First-principles data

Q: What does DFT (r2SCAN) give for CsHf<sub>3</sub>Ru<sub>3</sub>Ir<sub>8</sub>Sb<sub>2</sub> (space group #123)?
A: The shear modulus μ is 63 GPa and the E is 157 GPa.